[r²SCAN] Ti5Nb2Rh in Fmm2: reflectance (λ = 450 nm) = 54 %, reflectance (λ = 550 nm) = 61 %, reflectance (λ = 633 nm) = 58 %, reflectance (λ = 650 nm) = 58 %